{"formula": "LiPbS4U", "sg": "#74", "xc": "DFT (r2SCAN)", "sizes of spin moments (with spin-orbit coupling, U) [μB]": 1.09}
{"formula": "Np2Rb3Se6U", "sg": "#12", "xc": "r2SCAN+rVV10", "sizes of spin moments (with spin-orbit coupling, U) [μB]": 2.50, "sizes of spin moments (with spin-orbit coupling, Np) [μB]": 3.62, "net spin moment (with spin-orbit coupling) [μB per formula unit]": 10.63}
{"formula": "Gd2Zn2SbAsO2", "sg": "P4mm", "xc": "DFT (r2SCAN)", "sizes of spin moments (with spin-orbit coupling, Gd) [μB]": 6.83}
{"formula": "Bi2La4Sb", "sg": "#122", "xc": "r2SCAN+rVV10", "sizes of spin moments (with spin-orbit coupling, La) [μB]": 0.22, "net spin moment (with spin-orbit coupling) [μB per formula unit]": 2.14}
{"formula": "Ni3O6Tl", "sg": "#12", "xc": "r2SCAN+U", "sizes of spin moments (with spin-orbit coupling, Ni) [μB]": 0.98, "net spin moment (with spin-orbit coupling) [μB per formula unit]": 3.00}
{"formula": "Ac2FeNpO8", "sg": "#2", "xc": "r2SCAN+U", "sizes of spin moments (with spin-orbit coupling, Fe) [μB]": 2.56, "net spin moment (with spin-orbit coupling) [μB per formula unit]": 3.00}
{"formula": "Li2SbBr6", "sg": "Pnnm", "xc": "r2SCAN+rVV10", "sizes of spin moments (with spin-orbit coupling, Sb) [μB]": 0.15}
{"formula": "NaNp2O8Sc", "sg": "#65", "xc": "DFT (r2SCAN)", "sizes of spin moments (with spin-orbit coupling, Np) [μB]": 0.86}
{"formula": "UAmO4", "sg": "R-3m", "xc": "r2SCAN+U", "sizes of spin moments (with spin-orbit coupling, U) [μB]": 0.92, "sizes of spin moments (with spin-orbit coupling, Am) [μB]": 5.24, "net spin moment (with spin-orbit coupling) [μB per formula unit]": 6.76}
{"formula": "MnNpO5Sr", "sg": "#2", "xc": "r2SCAN+U", "sizes of spin moments (with spin-orbit coupling, Mn) [μB]": 3.93, "sizes of spin moments (with spin-orbit coupling, Np) [μB]": 1.09, "net spin moment (with spin-orbit coupling) [μB per formula unit]": 5.93}
{"formula": "Fe2MoPt8", "sg": "#12", "xc": "DFT (r2SCAN)", "sizes of spin moments (with spin-orbit coupling, Fe) [μB]": 3.44, "net spin moment (with spin-orbit coupling) [μB per formula unit]": 8.09}
{"formula": "CeK2LaTe4", "sg": "#10", "xc": "r2SCAN+rVV10", "sizes of spin moments (with spin-orbit coupling, Ce) [μB]": 1.04}